r2SCAN meta-GGA gives a randomly mixed alloy of ScVxAs1−xO4 (x = 0.25) (space group I4_1/amd) a mixing energy per atom (ΔE_mix) of -0.2 meV/atom, a symmetric Margules parameter W of -0.005 eV per shared site, a crystal density of 4.25 g/cm3 and a departure of the cell volume from Vegard's law (positive if larger) of 0.0 %.
r2SCAN+rVV10 gives the (110) surface plane of In2CuAgTe2Se2 (space group C2) (Ag termination above Se, from the bulk band edges) an electron affinity (EA) of 4.84 eV.
r2SCAN+rVV10 with HSE06 band edges gives Mg substituting for La (Mg_La) in potassium lanthanum sulfide (space group R-3m) (under the most favorable growth conditions for the defect) a formation energy (charge +3, Fermi level at VBM) of -0.69 eV, a formation energy (charge +2, Fermi level at VBM) of 0.12 eV, a formation energy (charge +1, Fermi level at VBM) of 0.60 eV, a formation energy (charge 0, Fermi level at VBM) of 1.52 eV and a formation energy (charge -1, Fermi level at VBM) of 2.52 eV.
r2SCAN+rVV10 with HSE06 band edges gives Sb substituting for Sn (Sb_Sn) in tin(IV) fluoride (space group I4/mmm) an ε(+1/0) − Ev of 4.53 eV, an Ec − ε(+1/0) of 1.14 eV, an ε(0/−1) − Ev of 4.84 eV and an Ec − ε(0/−1) of 0.83 eV.
r2SCAN meta-GGA predicts that Si in dilute solid solution in silver subfluoride (Ag2F) (space group P-3m1) (remark: it replaces Ag) has a heat of solution ΔH_sol at the solubility limit of 6.12 eV and a ΔV of 13.2 Å³ per solute atom.
r2SCAN+rVV10 with HSE06 band edges gives Al substituting for Si (Al_Si) in CdAg2SiTeSe3 (space group Cm) (under the most favorable growth conditions for the defect) a formation energy (charge 0, Fermi level at VBM) of 0.73 eV and a formation energy (charge -1, Fermi level at VBM) of 0.79 eV.
HSE06 hybrid DFT gives the (010) surface plane of Ta2Ba2O7 (space group Cmcm) (2 O termination above Ba, from the bulk band edges) an electron affinity (EA) of 3.63 eV.
r2SCAN meta-GGA gives the (100) surface of CaMnSn (space group P4/nmm) (ending in CaMnSn over CaMnSn) an outward relaxation of surface Ca atoms relative to the slab center of -0.07 Å, an outward relaxation of surface Mn atoms relative to the slab center of -0.23 Å and an outward relaxation of surface Sn atoms relative to the slab center of 0.03 Å.
HSE06 hybrid DFT gives a Mn interstitial (Mn_i) in monoclinic hafnium oxide (space group P2_1/c) a full width at half maximum of the emission band at 300 K for electron capture at charge +3 of 0.66 eV.
HSE06 hybrid DFT predicts that the (10-10) surface plane of beta-germanium nitride (Ge termination above N, from the bulk band edges) has an electron affinity (EA) of 2.83 eV.
HSE06 hybrid DFT predicts that Cl migration by the interstitial mechanism in LaAlO3 (rhombohedral, charge -1) (remark: The lowest form's or the saddle's largest moves, in the smaller cell and then in HSE06, add up to over 0.8 Å, so HSE06's value is less sure; this method missed its lab check) has an activation energy for 3D migration of 0.97 eV.
HSE06 hybrid DFT predicts that F on O's site next to Zn on In's site in bixbyite In2O3 (space group Ia-3) has a binding energy ((F_O-Zn_In)^{•} from F_O^{•} + Zn_In^{×}, energy released on pairing) of 0.42 eV and a binding energy ((F_O-Zn_In)^{×} from F_O^{•} + Zn_In′, energy released on pairing) of 0.73 eV.
r2SCAN+rVV10 with HSE06 band edges gives F substituting for Se (F_Se) in AlCdAsSe (space group R3m) (under the most favorable growth conditions for the defect) a formation energy (charge +1, Fermi level at VBM) of 0.39 eV, a formation energy (charge 0, Fermi level at VBM) of 1.72 eV, a formation energy (charge -1, Fermi level at VBM) of 2.75 eV and a formation energy (charge -2, Fermi level at VBM) of 5.57 eV.
HSE06 hybrid DFT predicts that the (110) surface plane of half-Heusler SnPtTi (SnPtTi termination above SnPtTi, from the bulk band edges) has an electron affinity (EA) of 3.55 eV.
r2SCAN meta-GGA gives the (10-11) surface plane of VCaO3 (space group R-3c) (a half layer of CaO termination above O) a surface formation energy of 1.23 J/m2.
r2SCAN meta-GGA gives the (11-3) surface plane of ordered Cd0.5Zn0.5S (space group Cm) (CdZnS2 termination above CdZnS2) an average surface formation energy of 0.49 J/m2 and an average tensile surface stress (τ11 + τ22)/2 of 0.1 N/m.